- Ba3In4O9 in R32, rhombohedral: r2SCAN formation energy from the elements -2.27 eV/atom